Simulation summary

An O atom (bonded to 1 Ga and 2 Zn; to 1 In, 1 Ga and 2 Zn without the defect; 2.88 Å from the defect) at an O vacancy (charge 0; the missing O was bonded to 1 In, 1 Ga and 2 Zn; nearest metals In at 1.5 Å, Zn at 1.8 Å, Ga at 2.0 Å, Zn at 2.5 Å and Ga at 3.6 Å) in amorphous mixed oxide of indium, gallium and zinc in the atomic proportions 1:3:2 was studied in r²SCAN (remark: such values missed their lab check; a learned potential made the glass; the sign means little, as η is near 1), where its oxygen-17 quadrupolar coupling C_Q equals 2.85 MHz and its asymmetry η_Q of the quadrupole coupling tensor equals 0.98.